r2SCAN predicts that Ti substituting for Al at the Σ9 (221)[1-10] symmetric tilt grain boundary in CsCl-type RuAl (substituting on the most open Al site, one solute atom per 0.80 nm²) (remark: not checked against measurements) has a segregation energy from a substitutional site in bulk RuAl (negative if bound) of 0.05 eV.